DFT results

Q: What does transition-state theory on HSE06-D3(BJ)//r2SCAN+rVV10 with a ωB97M-V cluster correction give for the etch step (*Si)GeBr3 + H2O(g) → *SiH + GeBr3(OH)(g) (H2O breaking the last Ge-Si back bond) on H-terminated Si(111) (one H per surface Si atom) (1.15 nm² supercell) (remark: r2SCAN+rVV10 missed its lab check on barriers)?
A: The log10 reaction rate (s⁻¹ per free site, from gas, 1 Torr, 25 °C) is -38.1, the log10 reaction rate (s⁻¹ per free site, from gas, 1 Torr, 250 °C) is -20.7, the log10 reaction rate (s⁻¹ per free site, from gas, 1 Torr, 600 °C) is -11.2, the log10 of the forward rate constant (s⁻¹) at 25 °C, starting from the adsorbed reactant is -32.3 and the log10 of the forward rate constant (s⁻¹) at 250 °C, starting from the adsorbed reactant is -13.7.

Q: What does transition-state theory on RPBE//r2SCAN+rVV10 give for the etch step (*O)Si(CH3)3 + FNO(g) → (*O)SiF(CH3)2 + CH3(NO)(g) (FNO replacing CH3) on α-cristobalite SiO₂(101) with 2.4 -OSi(CH3)3 nm⁻² and 2.4 OH nm⁻² (surface unit cell of 1.63 nm²) (remark: r2SCAN+rVV10 missed its lab check on barriers; a lower path may exist)?
A: The log10 of the rate per empty site in s⁻¹ for gas-phase reactant at 1 Torr crossing the barrier at 25 °C is -31.9, the log10 of the rate per empty site in s⁻¹ for gas-phase reactant at 1 Torr crossing the barrier at 250 °C is -18.0 and the log10 of the rate per empty site in s⁻¹ for gas-phase reactant at 1 Torr crossing the barrier at 600 °C is -10.4.